* Ca1 Cl8 Li2 Ru1 (P-1): r²SCAN+rVV10 c-axis hole effective mass 2.2 m0, effective mass of holes at 13° to the ac-plane normal 15 m0
* Ni2Co(PO4)2 (P21): r²SCAN+U splitting between the top valence band and the next same-spin band 0.20 eV
* Cl6 K3 Pu1 (R-3): r²SCAN+rVV10 energy above the hull (EAH) 54 meV per atom, E_coh 3.80 eV/atom, calculated density 2.81 g cm⁻³, E_form (SOC) -2.359 eV/atom
* As2 Sb4 Se3 (C2/m): HSE calculated Eg 0.07 eV
* Bi1 In1 N2 Zr4 (P-6m2): r²SCAN shear modulus 42.1 GPa, E-modulus 114 GPa, ν 0.36, calculated density 8.34 g cm⁻³, bulk modulus 133 GPa, elastic anisotropy (universal index) 1.4
* Br1 Re3 S4 (P2_1/c): r²SCAN bulk modulus 20 GPa
* Au1 Sr1 (P2_1/m): r²SCAN g(EF) 0.49 per eV per atom
* C40H16Br2N8O2 (C2): r²SCAN+rVV10 me* along c 2.0 m0, me*[010] 3.2 m0
* Au11 Sn1 Sr1 (C2/m): r²SCAN ε′(633 nm) -13, ε2 at 633 nm 14
* Ag9 Bi2 Ca1 (R-3m): r²SCAN ε′(633 nm) -16, ε2 at 633 nm 14
* As2 Mn1 Ra2 (Ibam): r²SCAN+rVV10 splitting between the top valence band and the next same-spin band 0.01 eV
* Na2CaLuF8 (I-4m2): r²SCAN distance between the nearest lutetium and fluorine atoms 2.21 Å, distance between the nearest calcium and fluorine atoms 2.34 Å, distance between the nearest sodium and fluorine atoms 2.37 Å